DFT results

We ran PBEsol on r2SCAN+rVV10 geometries on an unsupported (011) nanosheet comprising 7 cationic layers of antipolar Pbca-Hf₀.₅Zr₀.₅O₂ (indexing cell: 10.0 × 5.2 × 5.1 Å, cation order: alternating Hf/Zr planes, adsorbates: none) (remark: not checked against measurements) and found that its surface energy σ (mean of both faces) is 1.70 J/m², its E − E(bulk monoclinic P21/c) is 594.5 meV per cation, its parent-crystal ΔE vs. bulk monoclinic (P21/c) is 40.9 meV per cation and its vacuum-level difference ΔE_vac between the two sides (absolute value) is 0.03 eV.
When a self-supporting (001)-cut sheet of tetragonal anatase (I41/amd) TiO₂ made up of 6 layers of cations (double-sided adsorption, 3 HCl per side per (2×2) cell of 57 Å²) is calculated with r2SCAN+rVV10 (remark: not checked against measurements), the surface stress fxx (x along the 7.55 Å cell edge, tensile > 0) is 0.13 N/m, the in-plane surface stress normal to the 7.55 Å lattice vector (positive = tensile) is -0.82 N/m and the absolute in-plane shear surface stress parallel to the 7.55 Å cell edge is 0.06 N/m.
When perovskite-type SrTiO₃ in which barium replaces 3 of the strontium atoms in 4 formula units (lowest arrangement found, (110) film at 0% biaxial strain, space group Pm, pseudocubic axes a ≤ b, single domain at 0 K and fixed strain) is calculated with r2SCAN+rVV10 with PBEsol's Born charges and ε∞ (remark: this method missed its lab check; for one orientation of the dopants; the cell is polar, so this may be a frozen ferroelectric's response; omits the quantum motion that keeps real SrTiO3 non-polar), the smallest principal value of the zero-frequency dielectric tensor is 38.5, the intermediate principal static dielectric constant is 80.8 and the ε_static (largest eigenvalue) is 81.7.
We ran HISS on the point defect Sb_{N} in β-silicon nitride (#176) (N site, CN = 3 (Si), d_avg = 1.74 Å, M = 1 μB (q = +3), 0 μB (q = +2), metastable at q = +2) (remark: it has rearranged away from the named sites; such values missed their lab check) and found that its lattice relaxation energy in charge state +3, starting from the relaxed structure of charge state +2 is 0.87 eV, its Huang–Rhys factor in charge state +3, starting from the geometry of charge state +2 is 20, its effective phonon frequency ħΩ for charge state +3 in the +3/+2 configuration coordinate diagram is 37 meV, its lattice relaxation energy in charge state +2, starting from the relaxed structure of charge state +3 is 0.91 eV, its Huang–Rhys factor in charge state +2, starting from the geometry of charge state +3 is 20 and its effective phonon frequency ħΩ for charge state +2 in the +3/+2 configuration coordinate diagram is 39 meV.
When Y substituting for Hf paired with an O vacancy at the 180° domain wall on (010) in polar orthorhombic (Pca2₁) Hf₀.₅Zr₀.₅O₂ (polar layers in register with no change of tetragonal pattern, alternating cation planes normal to c, complex with q = +1 at (0, 0, 0) and (-0.25, -0.25, 0.25) referred to the non-polar parent cell, O site in 3-fold coordination, domain boundary area of 53 Å² per complex) is calculated with r2SCAN+rVV10 (remark: not checked against measurements; uncorrected for its images' field, which can attract the wall), the abs(E_domain 1 − E_domain 2) of the defect is 0.068 eV.
We ran HISS on an O vacancy near the interface of monoclinic HfO2(001) on amorphous SiO2 (2.2 Å into the amorphous SiO2 from interface 1, total charge 0, reaction: Si-Si + H2O → Si-OH + H-Si) (remark: one path at one site in one model; an end point may not be fully relaxed; not checked against measurements) and found that its energy of the reaction-path starting point relative to the neutral site and H₂O at infinite separation is -0.08 eV and its FS energy referenced to the separated reactants, neutral site and gas-phase H₂O is -1.19 eV.
We ran HSE06 + transition-state theory with a kT/h prefactor on a regular Si-O bond near the interface of SiO2 on the polar faces of GaN (1.3 Å into the amorphous SiO2 from interface 1, the Ga face, (0001), of GaN against SiO2, total charge 0, reaction: Si-O + H2O → Si-OH + H-O) (remark: one path at one site in one model; an end point may not be fully relaxed; more than one step, with one saddle converged; not checked against measurements) and found that its log10(kf/s⁻¹) with zero-point energy correction at 125 °C is -14.7 and its log10(kf/s⁻¹) with zero-point energy correction at 400 °C is -3.2.
When an O vacancy (charge +1; the missing O was bonded to 1 Ga and 2 Zn; nearest metals Zn at 1.8 Å, Ga at 1.8 Å, Ga at 2.8 Å, Zn at 2.9 Å and Zn at 3.4 Å) in amorphous phase of In-Ga-Zn-O with 1:3:6 cation stoichiometry is calculated with LAK on r2SCAN geometries (remark: not checked against measurements; a learned potential made the glass; it may ionize in a larger cell; this form is never the stable one in HSE06), the square root of the second central moment of the full EPR spectrum due to In, Ga and H hyperfine interactions is 35.1 mT, the rms EPR linewidth ΔB_rms (whole pattern, In, Ga and H hyperfine structure, top-contributing nucleus left out) is 11.7 mT and the spin delocalization (participation ratio, fraction of the ~150-atom cell) is 0.070.